formula, symmetry, system, theory, remark, result
gaseous cyclo[C(O)CH2CHCHCHCHCHCH], -, partial pressure 10 Pa in 100 Pa of N2, unimolecular rate theory on ωB97M(2)//PBE0-D3(BJ), "the same calculation in ωB97M-V missed its lab check on main-group rates; faster routes may be missing; a species has a lower, rearranged form", log10 of an upper bound on the total one-step unimolecular decomposition rate in s⁻¹ (100 °C) -35.5; log10 of an upper bound on the total one-step unimolecular decomposition rate in s⁻¹ (200 °C) -24.5; log10 of an upper bound on the total one-step unimolecular decomposition rate in s⁻¹ (300 °C) -17.3; log10 of an upper bound on the total one-step unimolecular decomposition rate in s⁻¹ (400 °C) -12.2; temperature at which an upper bound on the total one-step unimolecular decomposition rate reaches 0.01 s⁻¹ 770 °C
H at an interstitial site in a-InGaZnO4, -, -, r2SCAN meta-GGA, a learned potential made the glass; not checked against measurements, "standard deviation over sites of the lowest single-hop barrier (charge +1, the proton moves to another O) 0.25 eV"
the aqueous oxidation of the Si-Ge bond of SiH2F-GeH3 (a cluster model of SiGe) by peracetic acid, -, "3 further explicit waters, etchant at 1 mol/L, multistep oxidation", LC-ωPBE-D3(BJ)/SMD//B3LYP-D4, this method missed its lab check; ωB97M-V's barriers for Ge and SiGe are far above those from measured etch rates, "Gibbs energy barrier at 25 °C (largest rise from the reactants or any minimum reached first) 90.3 kJ/mol; log10 of the Eyring rate per bond in s⁻¹ (25 °C, 1 mol/L of etchant) -3.0"
zinc-blende gallium phosphide, -, "Si_i migration, path: the lowest for long-range travel, charge +2", DFT (PBEsol), a rival form or path lies close; not checked against measurements, lowest principal value of the saddle's elastic dipole less the ground state's orientation average (positive if it expands the crystal) -9.6 eV; middle principal value of the saddle's elastic dipole less the ground state's orientation average (positive if it expands the crystal) -4.0 eV; highest principal value of the saddle's elastic dipole less the ground state's orientation average (positive if it expands the crystal) 12.1 eV
gas-phase dissociation BH2(OSiMe3) → BH2 + OSiMe3, -, -, ωB97M-V//ωB97X-D3(BJ), not checked against measurements, bond dissociation energy at 0 K 6.58 eV
transition state in the aqueous cleavage of the Ti-O bond of Ti(OH)3-OTi(OH)3 (a cluster model of TiO2) by acid hydrolysis with H3O⁺, -, "3 further explicit waters, etchant at 1 mol/L, hydrolysis; at this point: Ti-O breaks", ωB97M-V/SMD//B3LYP-D4, -, Ti-O Wiberg bond order (bond to the leaving group) 0.05; intrinsic atomic orbital charge on the central Ti 1.54 e; intrinsic atomic orbital charge on the leaving O -0.77 e
aqueous equilibrium [WO3(OH)]⁻ + Cl⁻ + H2O + H⁺ ⇌ [WO2Cl(OH)2(H2O)]⁻, -, -, LC-ωPBE-D3(BJ)/SMD//B3LYP-D4 with no outer waters and a literature proton hydration energy, "not checked against measurements, and ωB97M-V/SMD's mean absolute error on binding constants is 8.1 log units", log10 of the equilibrium constant at 25 °C 6.9
the gas-phase dissociation NiOCl⁺ (rearranged) → NiCl + O⁺, -, -, ωB97M-V//ωB97X-D3(BJ), "not checked against measurements; unsure, as CCSD(T) disagrees; spin-contaminated; lacks the spin-orbit correction; an electronic state is unsure", dissociation energy at 0 K 6.66 eV
Al3Sc (scandium trialuminide), Pm-3m, "cleavage along the (111) plane, L12 structure, cut between atomic planes 2.36 Å apart, with Al and Sc outermost on both sides", r2SCAN+rVV10 on r2SCAN geometries, not checked against measurements, "relaxed work of separation (both faces together, in the 1×1 cell) 3.03 J/m²; rigid work of separation (both faces together, unrelaxed) 3.15 J/m²; peak traction (in rigid separation, estimated at r2SCAN's peak opening) 19.6 GPa"
amorphous ternary oxide containing gallium and zinc in a mole ratio of 5 to 1, -, "O atom (bonded to 3 Ga; 3.23 Å from the defect) at interstitial H (charge -1; as H on metal; nearest metals Ga at 1.6 Å, Ga at 2.1 Å, Ga at 3.0 Å, Ga at 3.1 Å and Zn at 3.3 Å)", LAK on r2SCAN geometries, such values missed their lab check; a learned potential made the glass; usually not the lowest form at this charge; includes a lasting rearrangement of the glass, quadrupole coupling C_Q of ¹⁷O 5.34 MHz
reaction Ca(OH)2(g) + e⁻ → Ca(OH)(g) + OH⁺(g) + 2e⁻, -, -, PBE0-D3(BJ)//ωB97X-D3(BJ), not checked against measurements, thermochemical threshold energy at 0 K 17.38 eV
near-interfacial H_i defect in the SiO2-on-Si(001) structure (model #2), -, "7.3 Å into Si, measured from interface 1, 2 Si bonds (q = +1), 1 Si bonds (q = -1)", HSE06 hybrid DFT, one site in one model; its depth differs with its charge; this method missed its lab check, effective correlation energy U (charge 0) -0.31 eV
(2×1)-reconstructed Si(100) surface with each dimer atom capped by a single H, -, "band of the C-H stretch of CH2 bonded to C and N (the higher in wavenumber of 2 such; 2 modes per cell) at the reacting site after the step Si-H* + Hf(NEtMe)4 → Si-Hf(NEtMe)3* + HNEtMe, cell covering 1.2 square nanometres", DFT (PBEsol), "not checked against measurements; the product may have lower forms; rough, from few k-points", "infrared intensity (per cell, summed over both in-plane directions) 20 km/mol"
the aqueous cleavage of the Ge-Si bond of Ge(SiH3)(OH)2-SiH3 (a cluster model of SiGe) by acid hydrolysis with H3O⁺, -, "3 further explicit waters, etchant at 1 mol/L, an alternative to the lowest path found, dissociative path", PBE0-D3(BJ)/SMD//B3LYP-D4, "this method missed its lab check; rough, as a constrained structure stands in for a saddle; probably too high, as the hydronium must stay beside the bond; ωB97M-V's barriers for Ge and SiGe are far above those from measured etch rates", Gibbs energy barrier at 25 °C (largest rise from the reactants or any minimum reached first) 194.2 kJ/mol
Li7Pb2, P-3m1, r2SCAN-optimized geometry, HSE06 + Boltzmann transport with a constant mean free path, not checked against measurements, "transverse orbital magnetoresistance Δρ/ρ (averaged over three axes, with field times mean free path at 100 T nm) 1.8 %; transverse orbital magnetoresistance Δρ/ρ (averaged over three axes, with field times mean free path at 1000 T nm) 51 %; longitudinal orbital magnetoresistance Δρ/ρ (averaged over three axes, with field times mean free path at 100 T nm) 0.62 %; longitudinal orbital magnetoresistance Δρ/ρ (averaged over three axes, with field times mean free path at 1000 T nm) 11 %"
the reaction CH3C(CH)C(CH2)CH2* + O* → CH3C(C)C(CH2)CH2* + OH* on Ru(10-15), -, -, optB88-vdW//rev-vdW-DF2, the same calculation in rev-vdW-DF2 missed its lab check, activation barrier from the separately adsorbed reactants 1.04 eV